DFT results

As measured, SnS2 (P-3m1) has an ionisation energy of 6.54 eV. When a sheet of 4H-SnS2 (space group P63mc) (1 layer) is calculated with PBE+D3, the ionization potential is 6.8 eV.
When a (11$\bar{2}$0)-oriented film of lithium thiogallate (slab thickness of about 8 Å, indexed in the ordered cell, S atoms nearest the surface replaced with Se) is calculated with PBE+D3(BJ), the ionization potential is 6.0 eV.
When the (010) surface of CsHClF (space group Ima2) (3.4 Å film) is calculated with HSE, the ionization potential is 7.5 eV.
When Ag2 Cl5 Na3(11$\bar{2}$0) (space group R$\bar{3}$m, no. 166) (film thickness 4.0 Å) is calculated with GGA-PBE, the ionization potential is 6.2 eV.
Experiment gives SiO2 (amorphous) an ionisation energy of 9.4 eV. When alpha-quartz silica(0001) (film thickness 9.1 Å) is calculated with GGA-PBEsol, the ionization potential is 8.4 eV.
When a neutral Sn-on-S antisite (next to 2 Hf and 1 Sn) in a sheet of Hf2SnS6 (27-atom cell) is calculated with r²SCAN (remark: doubtful: the k-points may have missed a band edge, or a crossing of bands), the ionization potential is 5.5 eV.
We ran HSE06@PBE on a 2D form of Hf2 S3 Se3 Zr1 (space group Cm, no. 8) (thickness 1 layer) and found that its ionization potential is 6.2 eV.
We ran GGA-PBE on the (010) surface of Al2GaP2As (space group Imm2) (17.6 Å film) and found that its ionization potential is 5.4 eV.
As measured, ZnO (P63mc) has an ionisation energy of 7.82 eV (photoemission threshold). We ran PBEsol+D3(BJ) on rock-salt zinc oxide(1 1 0) (film thickness 15.1 Å) and found that its ionization potential is 4.9 eV.
We ran r²SCAN on trirutile iron(II) tantalate(1 0 0) (film thickness 7.2 Å) and found that its ionization potential is 5.3 eV.
We ran GGA-PBE on a 2D form of bismuth(III) sulfide and found that its ionization potential is 6.5 eV.
When a 2D form of Ge1 S4 Sn1 (space group P2/m, no. 10) (2-layer) is calculated with LDA, the ionization potential is 6.6 eV.